First-principles data

Compound; Case; Functional; Remark; Bond length O-C [Å]; Bond length O-Zr (to the surface) [Å]; Height above the adsorbate-free surface's top heavy atom [Å]
bare monoclinic ZrO2(001); "O atom (in CH3O; bonded to C, and to 2 Zr of the surface) of reacted MeOH (split into CH3O (on Zr) and H (on O)), coverage 0.93 per nm²"; r²SCAN+rVV10; "the surface is metastable, as it has a lower form; other products may be lower"; 1.42; 2.17; 0.4